First-principles data

compound & symmetry & case & functional & result \\
\hline
Mn$_2$Li$_2$Si$_2$O$_7$(100) slab & Ama2 & - & r²SCAN+U+rVV10 & VBM depth below vacuum 4.84 eV \\
GaZn$_2$CuTe$_4$ & I-42m & - & Boltzmann equation in the hybrid HSE06 & relative coherence contribution to the lattice thermal conductivity at 300 K (BTE, HSE06) 1.26 %; anisotropy factor κ$_{lat}$(max)/κ$_{lat}$(min) at T = 300 K from the BTE with the HSE06 hybrid functional 1.04; smallest principal value of the HSE06 BTE lattice thermal conductivity tensor at 300 K 10.51 W/(m K); mean relative phonon linewidth at 300 K (BTE, HSE06) 1.06 %; average lattice thermal conductivity at 300 K from the Boltzmann transport equation (HSE06) 10.67 W/(m K); average lattice thermal conductivity at 300 K for a grain size of 20 nm (HSE06) 2.2 W/(m K) \\
ZrLi$_{11}$Sb$_5$ & Cm & - & HSE06 & computed E$_g$ 0.80 eV \\
ScBi$_3$S$_6$(11-20) slab & R-3 & - & r²SCAN+rVV10 & surface energy per unit area 0.41 J m⁻² \\
double perovskite TaInCa$_2$O$_6$ & - & - & r2SCAN & shear modulus 85 GPa; modulus of elasticity 217 GPa \\
Y3NiGe2 & Pnma & - & r²SCAN+rVV10 & heat of formation -0.90 eV/atom \\
CoFeZr & Imma & - & r2SCAN & largest site-resolved magnetic moment 2.56 Bohr magnetons; J$_s$ 0.75 T; unsigned degree of spin polarisation at E$_F$ 14 %; energy by which FM order is favored over the best competing order 35 meV per magnetic atom \\
InRhSm$_4$(331) slab & F-43m & - & r2SCAN & surface energy per unit area 1.10 J m⁻² \\
SnAg$_2$SeS$_2$ & Cc & carriers: holes, per-atom: 0.1 & r2SCAN & superconducting critical temperature T$_c$ at a hole concentration of 0.1 per atom in r2SCAN 0.3 K; superconducting critical temperature T$_c$ at a hole doping of 0.1 per atom (anisotropic theory, r2SCAN) 0.3 K; r2SCAN electron-phonon coupling constant λ at a doping of 0.1 holes per atom 0.40; Allen–Dynes log-average phonon frequency (0.1 holes/atom, r2SCAN) 7.6 meV \\
MgY$_2$BaO$_5$ & Pnma & carriers: electrons & HSE06 with spin-orbit coupling where it matters, at 300 K & density of states effective mass for electrons m$_{de}$ with the HSE06 hybrid functional 1.96 m0 \\
UIr3B2 & P6/mmm & (21-31) surface & r2SCAN & electron work function 4.24 eV \\
YSr$_2$O$_3$ & Immm & - & r2SCAN & average volume per atom 15.8 Å³/atom \\
Mg2HgSe3 & Cc & - & HSEsol & magnetic moment per atom 0.00 μ_B/atom \\
SrRhBi & P21/c & - & r2SCAN & magnetic moment per atom 0.00 μ_B/atom \\
YEuSi$_4$N$_7$ & P6$_3$mc & - & r2SCAN & shear modulus 109 GPa; modulus of elasticity 274 GPa \\
Ag2HgGeTeS3 & Cm & - & r²SCAN+rVV10, harmonic & one-dimensional root-mean-square displacement of germanium at 298 K from dispersion-corrected r2SCAN 0.1214 angstrom \\